Simulation summary

Q: What does r2SCAN+rVV10 give for Br2O3 (P1, No. 1)?
A: The density is 3.38 g/cm³, the E_hull (compound itself excluded from the hull) is 335 meV atom⁻¹ and the cohesive energy of the solid is 2.00 eV/atom.

Experiment gives VC (Fm-3m) a density of 5.77 g/cm³ (specific gravity) and a cohesive energy of 7.315 eV per atom (NaCl type).
Task: estimate the r2SCAN result for cubic VC.
Answer: density 5.87 g/cm³, cohesive energy of the solid 6.68 eV/atom and D(EF) 0.54 per eV per atom

Task: estimate the PBE result for calcium bismuth nitride (Ca3BiN) (P6_3/mmc, No. 194) (spin polarization neglected).
Answer: density 4.49 g/cm³ and cohesive energy of the solid 3.69 eV/atom

Q: What does r2SCAN give for OsNCl4 (Cmc2_1, No. 36)?
A: The density is 3.53 g/cm³, the E_hull (compound itself excluded from the hull) is 206 meV atom⁻¹ and the cohesive energy of the solid is 3.33 eV/atom.

Q: What does r2SCAN give for uranium platinum gallium silicide (UPt2GaSi) (P4/nmm, No. 129)?
A: The density is 13.33 g/cm³, the E_hull (compound itself excluded from the hull) is 99 meV atom⁻¹, the cohesive energy of the solid is 5.67 eV/atom and the D(EF) is 0.57 per eV per atom.

Q: What does r2SCAN give for the Lu-Rh-Pd-Bi compound LuRhPdBi (F-43m, No. 216)?
A: The density is 12.86 g/cm³, the E_hull (compound itself excluded from the hull) is 128 meV atom⁻¹, the cohesive energy of the solid is 4.66 eV/atom and the D(EF) is 0.54 per eV per atom.

Q: What does r2SCAN give for europium niobium sulfide (EuNb3S6) (P6_322, No. 182)?
A: The density is 4.81 g/cm³, the E_hull (compound itself excluded from the hull) is -36 meV atom⁻¹, the cohesive energy of the solid is 5.52 eV/atom and the D(EF) is 0.51 per eV per atom.

Q: What does r2SCAN+rVV10 give for EuBiO2Br2 (P4mm, No. 99)?
A: The density is 7.49 g/cm³, the E_hull (compound itself excluded from the hull) is 2 meV atom⁻¹, the cohesive energy of the solid is 4.29 eV/atom and the D(EF) is 0.42 per eV per atom.

Q: What does r2SCAN give for Mg2MnMoO6 (R3)?
A: The density is 4.58 g/cm³ and the cohesive energy of the solid is 5.36 eV/atom.

Task: estimate the r2SCAN+rVV10 result for Pb9C36ClF17 (P1, No. 1).
Answer: density 5.52 g/cm³, E_hull (compound itself excluded from the hull) 48 meV atom⁻¹, cohesive energy of the solid 6.15 eV/atom and D(EF) 0.00 per eV per atom

In the lab, Pd2Sb (naldrettite, Cmc21) shows a density of 10.694 g/cm³ (calculated from X-ray cell).
Q: What does r2SCAN give for palladium antimonide (Pd2Sb) (P4/nmm, No. 129) (spin polarization neglected)?
A: The density is 10.32 g/cm³, the cohesive energy of the solid is 3.98 eV/atom and the D(EF) is 0.624 per eV per atom.

Q: What does r2SCAN give for Li3OF (R3c, No. 161)?
A: The density is 2.08 g/cm³, the E_hull (compound itself excluded from the hull) is 73 meV atom⁻¹ and the cohesive energy of the solid is 4.07 eV/atom.

Q: What does r2SCAN give for Ta3Mo3B2P (P-62m, No. 189) (spin polarization neglected)?
A: The density is 11.98 g/cm³, the cohesive energy of the solid is 6.76 eV/atom and the D(EF) is 0.479 per eV per atom.

Task: estimate the r2SCAN+rVV10 result for rubidium gold sulfide (RbAu3S2) (P6_3/mmc, No. 194).
Answer: density 6.39 g/cm³, E_hull (compound itself excluded from the hull) 95 meV atom⁻¹ and cohesive energy of the solid 3.44 eV/atom

Task: estimate the r2SCAN+rVV10 result for CuBS2 (P-4m2).
Answer: density 4.11 g/cm³, E_hull (compound itself excluded from the hull) 95 meV atom⁻¹ and cohesive energy of the solid 4.50 eV/atom

Task: estimate the r2SCAN+U result for KCoPO4·H2O (Pc, No. 7).
Answer: density 3.18 g/cm³ and E_hull (compound itself excluded from the hull) 1 meV atom⁻¹

Task: estimate the PBE result for the Ce-Ni-In compound CeNi6In3 (P6/mmm, No. 191).
Answer: density 8.62 g/cm³, E_hull (compound itself excluded from the hull) 109 meV atom⁻¹, cohesive energy of the solid 4.17 eV/atom and D(EF) 1.03 per eV per atom

Q: What does r2SCAN give for PaRhP (P-3m1)?
A: The density is 10.99 g/cm³, the E_hull (compound itself excluded from the hull) is 40 meV atom⁻¹, the cohesive energy of the solid is 6.33 eV/atom and the D(EF) is 0.74 per eV per atom.

Q: What does PBE give for Li2BaZnSbAs (C2/m, No. 12) (spin polarization neglected)?
A: The density is 4.78 g/cm³ and the cohesive energy of the solid is 2.68 eV/atom.

Q: What does r2SCAN give for (H3O)H2SO4(HSO4)·H2O (P1, No. 1)?
A: The density is 1.83 g/cm³, the E_hull (compound itself excluded from the hull) is 27 meV atom⁻¹ and the cohesive energy of the solid is 3.80 eV/atom.

Task: estimate the PBE result for GaTa4P4Te4 (F-43m, No. 216).
Answer: density 6.93 g/cm³, E_hull (compound itself excluded from the hull) 378 meV atom⁻¹, cohesive energy of the solid 4.80 eV/atom and D(EF) 0.40 per eV per atom

Task: estimate the r2SCAN result for LiCo2As2 (I4/mmm).
Answer: density 6.16 g/cm³, E_hull (compound itself excluded from the hull) 69 meV atom⁻¹, cohesive energy of the solid 3.64 eV/atom and D(EF) 0.44 per eV per atom

Task: estimate the PBEsol result for sodium palladium hydride (NaPd2H2) (P-3m1, No. 164).
Answer: density 7.26 g/cm³ and D(EF) 0.21 per eV per atom

Task: estimate the r2SCAN result for U3Sb2N3 (P4/nmm, No. 129).
Answer: density 10.53 g/cm³, E_hull (compound itself excluded from the hull) 60 meV atom⁻¹, cohesive energy of the solid 5.82 eV/atom and D(EF) 0.64 per eV per atom